Calculated properties

gaseous Mo(NtBu)Cl2⁻, doublet, anion of: (tert-butylimido)dichloromolybdenum; r2SCAN-D4//ωB97X-D3(BJ) (remark: a ground state's spin is unsure); ΔE_el(doublet → quartet): -0.02 eV
non-crystalline In–Ga–Zn oxide with [In]:[Ga]:[Zn] = 10:1:1, H atom (of a hydroxyl; nearest O at 0.974 and 2.29 Å; its O has In at 2.24 Å (which has 6 O), In at 2.28 Å (6 O), In at 2.36 Å (6 O)) at interstitial H (charge +1; as a hydroxyl; nearest metals In at 2.5 Å, In at 2.6 Å, In at 2.7 Å, In at 2.9 Å and In at 3.1 Å); LAK on r2SCAN geometries (remark: such values missed their lab check, which had only other elements; a learned potential made the glass; includes a lasting rearrangement of the glass); ²H quadrupole coupling C_Q (eQV_zz/h): 0.277 MHz; asymmetry parameter η of the electric field gradient tensor: 0.04
m-ZrO₂, As_O, minimum-energy configuration at every charge state; r²SCAN (remark: not checked against measurements); relaxation volume ΔV_rel of the -1 charge state, Fermi energy at the valence band edge: 5.8 Å3; relaxation volume of the defect with charge -1, electron chemical potential at the CBM: 5.7 Å3; gradient of formation energy against tensile biaxial strain, (001) plane, charge -1, p-type limit (E_F at VBM): -376 meV/%; rate of change of formation energy with axial tensile strain, stress applied along [100] only, charge -1, electron chemical potential at the valence band maximum: -47 meV/%
hydrogen-covered 4H-SiC(000-1), reaction CH3(g) + H* → CH4(g) (abstraction by a radical) at a surface C atom, lateral cell area of 0.98 nm²; ωB97M-V//r2SCAN+rVV10 with a CCSD(T) cluster correction (remark: r2SCAN+rVV10 missed its lab check on barriers); E_a from the adsorbed state: 0.46 eV; relative energy of the transition state (zero = separated reactants): 0.35 eV; E_a,rev (from adsorbed products): 0.68 eV; energetic span δE, max(E_j − E_i) with state j after state i, desorption included: 0.46 eV
reaction Ru(Me-amd)2(CO)2* → Ru(Me-amd)2(CO)* + CO* on Al-terminated RuAl(100), Me-amd: N,N'-dimethylacetamidinate; RPBE//rev-vdW-DF2 (remark: this method puts whole depositions too far uphill); reaction energy at infinite separation of the adsorbed species: -1.94 eV
SiO2 on Si(111), Si atom (bonded to 3 O at 1.63 to 1.64 Å and 1 Si at 2.38 Å; 1.4 Å from the defect's centre; 2.4 Å into the amorphous SiO2 from the interface) at an O vacancy (charge 0; 2.2 Å into the amorphous SiO2 from the interface) in a stack; PBEsol ΔSCF on HSE06 geometries (remark: atoms' shifts narrowly missed their lab check; one small model of the interface; the frozen core made Si's shifts 12% too large in test molecules; includes this model's interface dipole); Si 2p core-level binding-energy shift ΔE_B from the average peak position inside the pristine silicon: 2.61 eV; Si 2p binding energy shift due to initial-state effects, relative to the line averaged over the silicon interior before the defect is introduced: 1.03 eV; final-state contribution to the Si 2p core-level shift relative to the mean line inside defect-free Si: 1.58 eV
SiH₃N(CH₃)₂ adsorbed on NiSi(111) exposing both Ni and Si atoms; rev-vdW-DF2 (remark: some starts fell apart, so it may be short-lived); nearest-neighbour N_ads–Si_surf distance: 2.02 Å; r(C–N) within the adsorbate: 1.50 Å; r(N–Si) within the adsorbate: 1.85 Å; longest Si-H bond length in the adsorbate: 1.50 Å
the Pt adatom on Si-terminated I4/mmm Pt2Si(001), ideal cut, lowest-energy termination; RPBE + transition-state theory with r2SCAN vibrations (remark: the same calculation in r2SCAN missed its lab check on pure metals' adatoms; this ideal face wouldn't be stable in equilibrium); log10 D_defect (cm²/s) at 300 °C: -6.1; decimal logarithm of the thickness-weighted surface mass diffusivity δD in cm³/s at 100 °C in the stoichiometric crystal: -20.8; decimal logarithm of the thickness-weighted surface mass diffusivity δD in cm³/s at 300 °C in the stoichiometric crystal: -17.0; decimal logarithm of the thickness-weighted surface mass diffusivity δD in cm³/s at 400 °C in the stoichiometric crystal: -15.9